BiScO3 (space group R3c) was studied in QSGW, where its minimum direct band gap (QSGW) equals 5.53 eV. Within QSGW, AgScS2 (space group R3m, no. 160) is found to have a minimum direct band gap (QSGW) of 3.60 eV.